With TM, we obtain for Cu2RhPt (Fm-3m, cubic) an electronic density of states near the Fermi level (within about 0.2 eV) of 1.347 states/eV per atom, an average band velocity magnitude at E_F of 2.402 10⁵ m/s, a DOS spin polarization near E_F of -44.81 % and a largest local magnetic moment (spin contribution) of 0.699 μB.
With LAK, we obtain for Ir2HfSc2 (P-3m1, trigonal) (+2.25% uniaxial deformation along [11-20], cell otherwise fixed) an electronic density of states near the Fermi level (within about 0.2 eV) of 0.592 states/eV per atom.